Simulation summary

Zr2LaKO6 (Pmm2) / GGA-PBE / mean electron mass 0.65 m_e
LiBiO3 (R-3c) / WC / mean electron mass 0.54 m_e
Al2Ga4P5As (Pmm2), under uniaxial strain of -1.5% in the [010] direction, other dimensions fixed / r²SCAN / mean electron mass 0.38 m_e
Hf2ZnMgO6 (R3) / r²SCAN / mean electron mass 0.44 m_e
MgSnS2 (P4/nmm), at 6 GPa / rVV10 (remark: doubtful: the gap is so narrow that the bands may be inverted) / mean electron mass 0.33 m_e
Al3ScO6 (R3) / GGA-PBE / mean electron mass 2.63 m_e
hexagonal WO3 (P6/mmm) / LDA / mean electron mass 0.24 m_e; vs expt.: WO3 (P21/c): electron mass = 0.9 m_e (298 K, approximate value)
AlBN2 (P-4m2), +1% biaxial strain in the (110) plane / RPBE+D3 / mean electron mass 0.42 m_e
CsCl-type TlBr (Pm-3m) / r²SCAN / mean electron mass 0.22 m_e; vs expt.: electron mass = 0.525 m_e (CsCl structure, polaron mass, R point)
Zr3TiO8 (Amm2) / SCAN (remark: doubtful) / mean electron mass 2.51 m_e
TaBa2ScO6 (Pmm2) / optB88-vdW / mean electron mass 0.48 m_e
K4ZnAsP (R3m), +3% uniaxial strain along [11-20] / GGA-PBEsol / mean electron mass 0.25 m_e
BiZnCaF (P4/nmm) / r²SCAN / mean electron mass 0.18 m_e
PbAs2O2Te2 (R-3m) / LDA / mean electron mass 0.07 m_e
h-BN (P63/mmc), +3% [0001] uniaxial strain / optB88-vdW / mean electron mass 0.54 m_e
Al2GaInSe6 (Cm), +2.4% biaxial strain parallel to (001), zero out-of-plane strain / r²SCAN / mean electron mass 0.26 m_e
Ti3SnS8 (P-4), at the lattice parameters of SnTi3Se8 / BLYP (remark: doubtful: it relaxed to a cell whose proportions differ from the given one's by over 8%) / mean electron mass 2.13 m_e
AlGaCu2O4 (P-3m1), +1% [11-20] uniaxial strain / LDA / mean electron mass 0.55 m_e
SnCu2MgS4 (I-4) / GGA-PBEsol / mean electron mass 0.09 m_e
SnSiO4 (C2221) / GGA-PBE / mean electron mass 0.58 m_e
Sn4S5Se3 (Cm), under uniaxial strain of +1.6% in the [100] direction, other dimensions fixed / GGA-PBEsol / mean electron mass 0.37 m_e
TiO2(B) (C2/m), -1% uniaxial strain along [010] / GFN1-xTB (tight binding) (remark: doubtful) / mean electron mass 2.42 m_e; vs expt.: unstrained TiO2 (anatase, I41/amd): electron mass = 1 m_e (approximate)
cubic perovskite RbZnF3 (Pm-3m), +1% biaxial strain in the (110) plane / r²SCAN / mean electron mass 0.44 m_e
GeSnO4 (Cmmm) / PW91 / mean electron mass 0.17 m_e
InSc2YN4 (P2/m) / WC+SOC / mean electron mass 0.28 m_e
SrCsCl3 (Cm), under uniaxial strain of +1.5% in the [100] direction, other dimensions fixed / GGA-PBEsol / mean electron mass 0.42 m_e
AlInY2N4 (P2/m) / GGA-PBEsol (remark: doubtful) / mean electron mass 0.41 m_e
Pb5STe4 (R3m) / GGA-PBE / mean electron mass 0.42 m_e
Ta2Sn2Pb4O13 (Imm2) / GGA-PBEsol / mean electron mass 0.33 m_e
Na2CO3 (C2/m), +3% biaxial strain in the (010) plane / GGA-PBE / mean electron mass 0.61 m_e
ScSi2NbO8 (I-4m2), (001) biaxial strain, ε = +1.2% / GGA-PBE (remark: doubtful) / mean electron mass 2.14 m_e
ZrHfS4 (C2/m) / GGA-PBE (remark: doubtful) / mean electron mass 0.56 m_e